{"formula": "cubic Hf3Sn", "sg": "Pm-3n", "xc": "r²SCAN+D3(BJ)-ATM", "volume [Å³ per atom]": 21.4}
{"formula": "rhombohedral TaWS4", "sg": "R3m", "case": "superlattice with 1/1 periodicity", "xc": "r²SCAN+D3(BJ)", "volume [Å³ per atom]": 18.5}
{"formula": "orthorhombic Y2Cr2In", "sg": "Cmmm", "xc": "hybrid DFT (HSE06)", "density of states within about 0.4 eV of the Fermi level [states/eV per atom]": 0.596}
{"formula": "tetragonal Mn2C", "sg": "I4/mcm", "xc": "DFT (PBEsol)", "remark": "doubtful: the average over energy may be far from the value at the Fermi level itself, and can even change the other way", "density of states within about 0.4 eV of the Fermi level [states/eV per atom]": 1.079}
{"formula": "tetragonal BaCdSb2", "sg": "P4/nmm", "xc": "hybrid DFT (HSE06)", "volume [Å³ per atom]": 32.3}
{"formula": "rhombohedral niobium disulfide", "sg": "R3m", "xc": "SG4", "remark": "doubtful: it includes the strain energy of another functional's geometry", "energy of formation [eV per atom]": -1.08, "measured": "NbS2 (phase not stated): formation enthalpy = -356 kJ/mol (298.15 K)"}
{"formula": "orthorhombic Sc2AgCu", "sg": "Cmcm", "xc": "MACE-MPA-0 (machine-learned potential)", "energy of formation [eV per atom]": -0.26}
{"formula": "tetragonal TaPdPtNi", "sg": "P4/nmm", "case": "superlattice with 1/1 periodicity", "xc": "DFT (PBEsol)", "density of states within about 0.4 eV of the Fermi level [states/eV per atom]": 0.473}
{"formula": "trigonal BiInAsP", "sg": "P3m1", "case": "superlattice with 3/3 periodicity", "xc": "DFT (r2SCAN)", "density of states within about 0.4 eV of the Fermi level [states/eV per atom]": 0.380}
{"formula": "Ta6WIr5", "sg": "Cmmm", "xc": "DFT (r2SCAN)", "volume [Å³ per atom]": 16.1}
{"formula": "LiCa2CuO4", "sg": "P4/mmm", "xc": "DFT (PBEsol)", "volume [Å³ per atom]": 11.3}
{"formula": "monoclinic BaCaZrPbO6", "sg": "Cm", "case": "superlattice with 1/1 periodicity", "xc": "hybrid DFT (HSE06)", "volume [Å³ per atom]": 14.2}
{"formula": "triclinic ordered Ba2SbAs0.5P0.5Sn", "sg": "P-1", "case": "superlattice with 2/2 periodicity", "xc": "DFT (PBEsol)", "volume [Å³ per atom]": 37.0}
{"formula": "trigonal InSn", "sg": "P-3m1", "case": "superlattice with 4/4 periodicity", "xc": "DFT (r2SCAN)", "density of states within about 0.4 eV of the Fermi level [states/eV per atom]": 0.505}
{"formula": "monoclinic Cs2BiSbTe4", "sg": "Pm", "case": "superlattice with 1/1 periodicity", "xc": "DFT (r2SCAN)", "volume [Å³ per atom]": 40.7}
{"formula": "tetragonal YZnAsO", "sg": "P4/nmm", "xc": "r²SCAN+rVV10", "median energy of the optical transitions [eV]": 4.509}